Computed values

r²SCAN+rVV10 predicts that the band of the N-C stretch of CH2 bonded to C and N (mixed with the antisymmetric Si-N stretch of N bonded to two C and two Si; the 3rd highest in wavenumber of 3 such; one mode per cell) at the reacting site after the step Hf(NEtMe)4 → Hf(NEtMe)3* + NEtMe* on dehydroxylated α-quartz SiO$_{2}$(0001) with a siloxane-bridge termination (1.4 nm² supercell) (remark: such values missed their lab check in r2SCAN+rVV10; the product may have lower forms; less sure, as it couples to atoms that were held) has a harmonic wavenumber of 723 cm-1 and a harmonic wavenumber with D in place of H of 680 cm-1.